{"formula": "brannerite-type ZnV2O6", "sg": "C2/m", "xc": "r2SCAN+rVV10", "density [g/cm³]": 4.51, "energy above competing phases [meV/atom]": -16, "cohesive energy [eV/atom]": 5.55, "measured": "ZnV2O6 (C2): density = 4350 kg/m³"}
{"formula": "Sr2Pt2Be", "sg": "Immm", "xc": "r²SCAN", "energy of formation [eV/atom]": -0.7}
{"formula": "RhMgH", "sg": "No. 123", "xc": "r2SCAN+rVV10", "density [g/cm³]": 6.51, "energy above competing phases [meV/atom]": 13, "cohesive energy [eV/atom]": 3.77, "states at Fermi level [per eV per atom]": 0.24}
{"formula": "BiPbNaF6", "sg": "No. 143", "xc": "r²SCAN", "energy of formation [eV/atom]": -2.7}
{"formula": "RhTlS2", "sg": "No. 166", "xc": "r²SCAN", "density [g/cm³]": 7.59, "energy above competing phases [meV/atom]": 37, "cohesive energy [eV/atom]": 3.88, "states at Fermi level [per eV per atom]": 0.16}
{"formula": "CaPdP", "sg": "P-6m2", "xc": "r²SCAN", "width of the clear window above the lowest plasmon [eV]": 0.00, "width of the hyperbolic range of photon energy [eV]": 0.62, "chroma C*": 2, "lightness L*": 72, "redness a*": 0.00, "yellowness b*": 2}
{"formula": "WK3OHS4", "sg": "No. 31", "xc": "at 0 K, r2SCAN+rVV10", "largest clamped Pockels coefficient r [pm/V]": 1.75, "largest clamped n³r [pm/V]": 11.5, "clamped n³r over the permittivity along the field in the best direction [pm/V]": 1.98}
{"formula": "CoTh2Y3C2", "sg": "No. 47", "xc": "PBEsol, quasi-harmonic to first order", "mean linear thermal expansion at 300 K by PBEsol [10⁻⁶/K]": 7.2, "mean linear thermal expansion from 300 to 1000 K by PBEsol [10⁻⁶/K]": 8.1, "mean Grüneisen parameter at 300 K by PBEsol": 0.87}
{"formula": "Ga6Ni5", "sg": "No. 164", "xc": "r²SCAN", "net moment [μB/atom]": 0.0}
{"formula": "NiLi2NaGe3", "sg": "No. 63", "xc": "r2SCAN+rVV10, from the Fermi surface", "mean plasma frequency [eV]": 2.99}
{"formula": "ThIBr", "sg": "No. 194", "xc": "r²SCAN", "width of the clear window above the lowest plasmon [eV]": 0.00, "width of the hyperbolic range of photon energy [eV]": 0.25, "chroma C*": 11, "lightness L*": 53, "redness a*": 10, "yellowness b*": 4}
{"formula": "HgPbF4", "sg": "No. 166", "xc": "HSE06", "calculated least direct gap [eV]": 4.25}